- AuZnAl$_4$ (space group I4$_1$/amd, no. 141): GGA-PBEsol density of states within about 0.4 eV of the Fermi level 0.240 states/eV per atom, shear modulus (Hill average) 52.49 GPa, Young's modulus (Hill average) 133.2 GPa, elastic constant C11 146.2 GPa, elastic constant C12 72.69 GPa, elastic constant C13 71.21 GPa
- MoP$_2$ (space group C2/m, no. 12), pressure: 9 GPa: SevenNet-l3i5 (machine-learned potential) lowest optical phonon at the zone centre (negative if imaginary) 116.9 cm⁻¹